* magnesium cadmium zinc oxide (Mg2CdZn3O6) (P3m1): HSE06 hybrid DFT computed energy band gap 3.00 eV